ScSbTe₃ [R3m] by HSE06 => calculated least direct gap 0.85 eV
LiGa₃As₂Se₂ [P-4m2] by HSE06 => calculated least direct gap 1.72 eV
NaCaWReO₈ [I-4] by r²SCAN => calculated least direct gap 3.54 eV
SnGeSe₂ [R3m] by HSE06 => calculated least direct gap 0.52 eV, density 5.66 g/cm³, energy above competing phases 73 meV/atom